Crystal	Symmetry	Case	Method	Remark	Result
fluorinated monoclinic HfO$_{2}$(-111) surface at a F coverage of 18.3 nm⁻²	-	reaction Hf* + NH3(g) → Hf(NH3)* at a top Hf atom (originally bonded to 6 F; already out on the surface, 6.3 Å from its lattice site), restructured surface, 1.31 nm² supercell	RPBE//r2SCAN+rVV10	not checked against measurements; the surface has many rebuilt forms, and lower ones may exist; the surface is metastable, as it has a lower form	ΔE of ligand uptake -0.04 eV
amorphous multicomponent oxide with In, Ga and Zn cations in a mole ratio of 4:1:1	-	O atom (bonded to 2 In and 1 Ga; 3.20 Å from the defect) at an O vacancy (charge 0; the missing O was bonded to 3 In; nearest metals In at 1.7 Å, In at 2.1 Å, In at 2.5 Å, In at 3.1 Å and In at 3.1 Å)	LAK on r2SCAN geometries	such values missed their lab check; a learned potential made the glass; it may ionize in a larger cell	¹⁷O quadrupole coupling constant (C_Q) 4.27 MHz
monoclinic ZrO$_{2}$(-111) hydroxylated to 4.5 bridged OH groups/nm²	-	O atom (bonded to C and Si; one of 3 alike) of intact adsorbed (3-aminopropyl)triethoxysilane, adsorption density 0.75 nm⁻²	HSE06 ΔSCF on r2SCAN+rVV10 geometries	not checked against measurements; a bond of the surface opens	core-level O 1s binding-energy shift (relative to O bonded to C and Si in gaseous APTES) 0.33 eV
bare tetragonal SrTiO3(001), TiO2-ended	-	ordered monolayer of C6H6O (R-OH → RO* + H*, R = phenyl, H* on a surface anion), 2.2 molecules per nm², 2 per cell	r2SCAN+rVV10 on rev-vdW-DF2 geometries	this kind of calculation missed its lab check; such changes were mostly too negative	Φ$_{coated}$ − Φ$_{uncoated}$ (step in E$_{vac}$ at zero band bending) 0.20 eV
splitting of surface-bound MoO$_{2}$Br$_{2}$ into adsorbed MoOBr$_{2}$ and one oxygen adatom on the silicon-terminated (110) face of Mo$_{3}$Si precovered with 7.4 bromine atoms per square nanometer	-	surface cell area 1.35 nm²	r2SCAN+rVV10//rev-vdW-DF2	the same calculation in rev-vdW-DF2 missed its lab check on clean surfaces' barriers; the layer rearranges into a higher form than its reference, and a lower one may exist; no saddle, and the path may rise further	E$_{a}$ along the proposed path (from the adsorbed reactant) 0.47 eV
wurtzite ZnO with cerium substituted on 4.17% of cation sites and a compensating cation-vacancy concentration of 4.17% of cation sites	-	fully relaxed, single Zn$_{44}$Ce$_{2}$O$_{48}$ SQS	r²SCAN	not checked against measurements	c-axis longitudinal acoustic velocity with piezoelectric stiffening 6.23 km/s
bare Al(111)	-	band of the symmetric N-C stretch of CH3 bonded to N (4 modes per cell) at the reacting site after the step Hf(NMe2)4 → Hf(NMe2)3* + NMe2*, 1.1 nm² cell	rev-vdW-DF2	the product may have lower forms	mean bond distance of the stretching bonds 1.462 Å
amorphous multicomponent oxide with In, Ga and Zn cations in a mole ratio of 3:2:1	-	Ga atom (neighbours O at 1.84, 1.85 and 1.87 Å; nearest metal In at 2.89 Å; 1.88 Å from the defect) with the most spin in its sphere at an O vacancy with one H 3.4 Å away (charge 0; as H on metal; the missing O was bonded to 2 In and 2 Ga; the metals nearest to the vacant site are Ga at 1.9 Å, In at 2.0 Å, Zn at 2.2 Å, Ga at 2.9 Å and Zn at 3.7 Å)	r²SCAN	not checked against measurements; a learned potential made the glass; this method's Ga and In couplings were 30 to 70% too small in two measured radicals; the isotropic part lacks core polarization; this form is never the stable one in HSE06	⁶⁹Ga isotropic hyperfine coupling constant 1393 MHz; principal hyperfine parameter A$_{ii}$(⁶⁹Ga), smallest by absolute value 1336 MHz; intermediate-magnitude principal value of the ⁶⁹Ga hyperfine tensor 1340 MHz; largest-magnitude principal value of the ⁶⁹Ga hyperfine tensor 1502 MHz
atomic O on CO-precovered Rh(211) (9.4 CO/nm²)	-	surface cell area 1.07 nm²	rev-vdW-DF2	-	minimum bond length from adsorbed-species oxygen to surface rhodium 1.94 Å
Co substitution for Ni at the coincidence-lattice interface between NiAl(110) and O-terminated α-quartz SiO$_{2}$(0001)	-	one solute per 1.74 nm² of interface, lattice-matched at 15:8 surface cells with a 30° twist, mismatch strain of 2.9% and 0.8% taken up by SiO$_{2}$	r²SCAN	not checked against measurements; an idealized interface, with no sites tried inside the SiO2; the partner has distorted; the conductor would break within itself first; the fracture surfaces are metastable; the bare oxygen-rich face may have a lower form	substitutional-solute segregation energy to the NiAl fracture surface from bulk NiAl (negative for favorable segregation) -0.01 eV
self-supporting (110) sphalerite-type GaN film (F-43m) containing 10 cation layers	-	indexed using lattice parameters 4.5, 4.5 and 4.5 Å, 2×2 simulation cell, 3 H$_{2}$O per 57 Å² added to each of the two surfaces	LDA on r2SCAN+rVV10 geometries	not checked against measurements	total energy referenced to the bulk P63mc wurtzite crystal and isolated H$_{2}$O molecules (T = 0 K) -8.7 meV per cation; parent-phase energy above bulk wurtzite (P63mc) 11.4 meV per cation
H interstitial in amorphous In-Al-Zn-O (In:Al:Zn = 3:1:2)	-	154-atom cell, configuration 3	HSE06 (relaxed in HSE06)	a learned potential made the glass; the activation energy is too high, to judge by measurements on In-Ga-Zn oxides	long-range E$_{m}$ from the lowest-energy site in the +1 charge state 1.56 eV
monolayer ZrSSe on monolayer ZrSe$_{2}$, Se-Zr-S from the bottom, in AbC BcA stacking	-	anion positions in capital letters, lowest plane first, strained to remove the lattice mismatch	HSE06-D3(BJ) on r2SCAN+rVV10 geometries	not checked against measurements	potential step (top vacuum minus bottom vacuum) 77.0 mV
zircon-type HfSiO$_{4}$	-	La atom occupying a Hf lattice site neighboring the H interstitial (La$_{\mathrm{Hf}}$–H$_{\mathrm{i}}$), most stable configuration of each charge state	HSE	the supercell may bias an open shell's anisotropy; not checked against measurements	strain derivative of the defect formation energy, dE_f/dε, for biaxial tension in the (001) plane, q = +2, E$_{F}$ at the VBM -287 meV/%; lowest slope of formation energy vs. tensile strain among defect orientations, uniaxial stress along [100], charge +2, Fermi level at the valence band maximum -155 meV/%; maximum strain derivative of the defect formation energy over orientations, uniaxial tension along [100], charge state +2, Fermi level at the VBM -118 meV/%
amorphous-phase ZnSnO$_{3}$	-	reaction Zn-O + H2 → Zn-H + H-O of one molecule with one Zn-O bond, at one 2.07 Å bond picked for a low transition state, with the attacked Zn bonded to 4 O, and the leaving O to 3 Zn and 1 Sn at angles of 97°, 111° and 125° to the bond, at the transition state	r2SCAN+rVV10	a learned potential made the glass; reducing the cations instead may be far more favourable	q$_{Bader}$(attacked Zn) 1.27 e; leaving O Bader charge -1.21 e; q$_{Bader}$(attacking H of the molecule) -0.33 e; net Bader charge on the transferring H 0.34 e
MgAl$_{2}$O$_{4}$ spinel	No. 227	Ta atom occupying an Al lattice site (TaAl)	DD-RSH-CAM	-	highest stable charge state 2 e; lower limit of the stable charge states -1 e